DFT results

* AlAs2B (P-4m2, No. 115), -0.5% [100] uniaxial strain: PBEsol on HSE06 bands + SOC average electron mobility perpendicular to the stress at 300 K 226.9 cm2/V·s